When the reaction Si3H8(g) → Si2H5* + SiH3* (dissociative adsorption; Si2H5 goes to the Ge atom and SiH3 to the Sn atom) at the two atoms of one dimer (bare Ge and bare Sn) on otherwise H-passivated Ge(001)-2×1 surface (2.56 nm² surface cell) is calculated with r2SCAN+rVV10, the Si-Ge distance at the transition state (a bond that the reaction forms) is 2.83 Å, the Si-Sn distance at the transition state (a bond that the reaction forms) is 3.57 Å, the Si-Si distance at the transition state (a bond that the reaction breaks) is 2.47 Å and the lower bound on the transition state's imaginary frequency is 87 cm-1.